Within HSE06, Tc on Zn's site in wurtzite ZnO (P63mc) (in its lowest form at each charge) (remark: not checked against measurements) is found to have a shift of the defect formation energy on -1.5% hydrostatic volume change, q = +1, Fermi level pinned at the valence band maximum of 139 meV, a shift of the defect formation energy on +1.5% hydrostatic volume change, q = +1, Fermi level pinned at the valence band maximum of -140 meV, an E_form(ε_biax = -2%) − E_form(ε_biax = 0), (001) plane, q = +1, EF = EV of 401 meV, an E_form(ε_biax = +2%) − E_form(ε_biax = 0), (001) plane, q = +1, EF = EV of -397 meV, a formation energy at -1% strain under [100] uniaxial stress relative to the unstrained crystal, charge state +1, energetically most favourable orientation, Fermi level at the valence band maximum of 59 meV and a formation energy at +1% strain under [100] uniaxial stress relative to the unstrained crystal, charge state +1, energetically most favourable orientation, Fermi level at the valence band maximum of -66 meV.

the reaction Al(hfac)* → Al* + hfac* on Al-terminated θ-CuAl2(001) precovered with 8.2 F per nm² (1.83 nm² cell, hfac: hexafluoroacetylacetonate) was studied in r²SCAN+rVV10//rev-vdW-DF2 (remark: this method puts whole depositions too far uphill; the surface itself rearranges; the layer rearranges into a lower form than its reference; an adsorbed state may be short-lived; may include a further rebuilding of the surface), where its ΔEr (each adsorbed species calculated separately) equals -0.02 eV.

A gain peak (mostly the Si-H stretch of SiH bonded to three Si) in the infrared difference spectrum (after less before, reacting groups only, field normal to the surface, 20 cm-1 line width) of the step Si2H6(g) → Si2H5* + H* (at two neighbouring top atoms (bare Si and bare Si)) on otherwise H-covered Si(111) (1.2 nm² cell) was studied in r²SCAN+rVV10 (remark: the product may have lower forms), where its harmonic vibrational wavenumber ν̃ equals 2141 cm^-1.

the transition state of the gas-phase ligand metathesis of ZrHCl₃ with SiH₄ yielding ZrH₂Cl₂ and SiH₃Cl (reaction path with 2S+1 = 1) was studied in ωB97X-D3(BJ), where its Zr···Cl separation in the bond undergoing cleavage equals 2.57 angstrom, its Mayer bond order of the breaking Zr–Cl bond equals 0.52, its Si···H separation in the bond undergoing cleavage equals 1.66 angstrom, its Mayer bond order of the breaking Si–H bond equals 0.50, its Zr-H distance (forming bond) equals 1.95 angstrom and its Mayer bond order (MBO) of the Zr–H bond being formed equals 0.42.